DFT results

Compound  Space group  System  Functional  Remark  Result
Nb2GaC MAX phase  P63/mmc  -  r2SCAN+D3(BJ)  -  density of states N(E) averaged over approximately E_F ± 0.4 eV 0.380 states/eV per atom
U2N2Te  I4/mmm  O substituting for N, 1 in 10  hybrid DFT (HSE06)  -  density of states N(E) averaged over approximately E_F ± 0.4 eV 0.169 states/eV per atom; DOS spin polarization near E_F 98.17 %; net spin magnetization integrated over the cell 21 μB; highest spin magnetic moment among all atomic sites 1.733 μB
Sr2Ag3AlSn4  C222  K substituting for Sr, 1 in 6  DFT (PBEsol)  -  density of states N(E) averaged over approximately E_F ± 0.4 eV 0.285 states/eV per atom
beta-Mn-type Mo3Al2C  -  point defect Tl(Al), 1 in 8  DFT (PBEsol)  -  density of states N(E) averaged over approximately E_F ± 0.4 eV 0.654 states/eV per atom
ZrRuCoGa  F-43m  -  DFT (r2SCAN)  -  density of states N(E) averaged over approximately E_F ± 0.4 eV 0.212 states/eV per atom
Au2Ag3  C2/m  -  hybrid DFT (HSE06)  doubtful: the k-mesh, or the interpolation on it, may be too coarse  density of states N(E) averaged over approximately E_F ± 0.4 eV 0.216 states/eV per atom
TiCr2  Fd-3m  Co substituting for Cr, 25% Co  hybrid DFT (HSE06)  -  density of states N(E) averaged over approximately E_F ± 0.4 eV 0.696 states/eV per atom
Mo5Ag2  I4/mmm  -  hybrid DFT (HSE06)  doubtful: the cell's symmetry or starting geometry may have kept it from a lower structure  density of states N(E) averaged over approximately E_F ± 0.4 eV 0.646 states/eV per atom